[HSE06+D3(BJ)] C2H4N2S2 (P21/c): electron effective mass = 1.24 m₀
[SCAN] CsKTeSe (P3m1), +2.4% uniaxial strain along [11-20], other dimensions held: electron effective mass = 0.37 m₀
[AM05] Zn2HgS2Te (I-4m2): electron effective mass = 0.07 m₀
[hybrid DFT (HSE06)] CsKLaBiS4 (P2/m) (remark: doubtful): electron effective mass = 0.44 m₀
[DFT (r2SCAN)] LiIn2AsS2 (I-4m2): electron effective mass = 0.14 m₀
[DFT (r2SCAN)] Ba2TiOS3 (Immm): electron effective mass = 1.05 m₀
[TM] SnPtO4 (I41md): electron effective mass = 0.44 m₀
[DFT-PBEsol] Be8CoIrAl2 (P-4m2), +1% uniaxial strain along [100], other dimensions held (remark: doubtful): electron effective mass = 0.38 m₀
[DFT (r2SCAN)] Bi2GeO5 (Cmc2_1), +2% (100) biaxial strain, out-of-plane dimension fixed (remark: doubtful): electron effective mass = 0.58 m₀
[EV93] Al2CuAgO4 (P-6m2): electron effective mass = 0.73 m₀
[r²SCAN+D3(BJ)] C5H12N2S (P2_1/c), under 2 GPa (remark: doubtful): electron effective mass = 3.56 m₀
[rVV10] C26H18Se2 (P-1), under 1 GPa (remark: doubtful): electron effective mass = 5.92 m₀
[SG4] Pb2Cd2SnSe5 (P-1), under 3 GPa (remark: doubtful: the gap is so narrow that the bands may be inverted): electron effective mass = 0.30 m₀
[DFT (r2SCAN)] Ca2BiInS5 (Cmc21), at 4 GPa: electron effective mass = 0.31 m₀
[M11-L] LiVSe2 (R3m): electron effective mass = 1.00 m₀
[GLLB-SC] Ba2AlGaSn2H2 (P3m1): electron effective mass = 0.06 m₀